Crystal	Symmetry	Method	Mean interatomic distance between rubidium and its 8 nearest neighbouring atoms [Å]
RbKAs2F8	C2, no. 5	DFT-PBEsol	2.967